First-principles data

## clean Cu(100), surface Cu atom (bonded to H and 8 Cu, and to Ge of the adsorbate; 0.1 Å above the adsorbate-free surface's top heavy atom; one of 3 alike) beside reacted GeH4 (split into GeH3 (on Cu) and H (on Cu)), coverage = 0.99/nm2
PBEsol ΔSCF on r2SCAN+rVV10 geometries results
remark: its lab check passed, but had no case like this; other products may be lower
core-level Cu 2p3/2 binding energy (from the Fermi level, calibrated to one measured line): 932.98 eV
core-level Cu 2p3/2 binding-energy shift (relative to the substrate's own line): 0.17 eV

## clean Cu<sub>2</sub>O(111) surface, surface Cu atom (bonded to O, and to Cl of the adsorbate; 0.7 Å below the adsorbate-free surface's top heavy atom; Cu-O 1.85 Å, Cu-adsorbate Cl 2.10 Å) beside reacted Si(nPr)Cl3 (split into C3H7Cl2Si (on Cu and O) and Cl (on Cu)), coverage = 0.81/nm2
HSE06 ΔSCF on r2SCAN+rVV10 geometries results
remark: its lab check passed, but had no case like this; another termination may be more stable; the surface is metastable, as it has a lower form; includes a rearrangement of the slab; its calibration, in a metal, may not carry over; other products may be lower; less sure for a transition metal in a compound
core-level Cu 2p3/2 binding energy (from the vacuum level of the adsorbate-free surface, calibrated to one measured line): 937.79 eV